- surface reaction cyclo[C(CHC)CHCCHCHCH](ads) → cyclo[C(CHC)CCCHCHCH](ads) + H(ads) on Ru(0001): RPBE//rev-vdW-DF2 activation barrier relative to the adsorbed reactant 0.48 eV
- short-circuited NiAl/BaTiO3/NiAl (001) heterostructure with Ni-terminated NiAl and with BaTiO3 in the tetragonal P4mm phase, 16 cation planes thick, ending in TiO2 below and BaO above, CsCl-type NiAl strained to fit the film, abrupt single-domain model, polarized toward the top interface, at the interface that the polarization points away from: r2SCAN+rVV10 (remark: not checked against measurements) number of contacts from film Ti to electrode Al, normalized by interface area 6.4 per nm², d_min(Ti_film–Al_electrode) 3.35 Å, average contact length d_avg from titanium in the film to aluminum in the electrode 3.35 Å